First-principles data

DFT (PBEsol) predicts that trigonal La2InGaC2O2 (space group #156) has a bulk modulus of 125 GPa. MACE-MPA-0 (machine-learned potential) gives orthorhombic MgIr2O6 (space group #65) a bulk modulus of 174 GPa. SevenNet-l3i5 (machine-learned potential) gives tetragonal Cd4SSeTe2 (space group #115) a bulk modulus of 40 GPa. PET-OMat-S (machine-learned potential) predicts that Cr13Sn3 (space group Pm-3m) has a bulk modulus of 110 GPa. DFT (PBEsol) gives rocksalt NpS a bulk modulus of 114 GPa. EAM (force field) predicts that CuW8 (space group I4/mmm) has a bulk modulus of 266 GPa. EAM (force field) gives orthorhombic CoNi2 (space group #63) a bulk modulus of 180 GPa. HSE03 gives tetragonal W3Pt2Ni (space group #123) a bulk modulus of 314 GPa. r2SCAN meta-GGA predicts that tetragonal ScPt5As (space group #123) has a bulk modulus of 207 GPa. MACE-MPA-0 (machine-learned potential) gives rhombohedral Mg2ScPt9 (space group #166) a bulk modulus of 173 GPa. SevenNet-l3i5+D3(BJ) (machine-learned potential) predicts that trigonal Bi4As2O3 (space group #164) has a bulk modulus of 79 GPa. HSE06 hybrid DFT predicts that trigonal Li3LuAs2 (space group #164) has a bulk modulus of 60 GPa.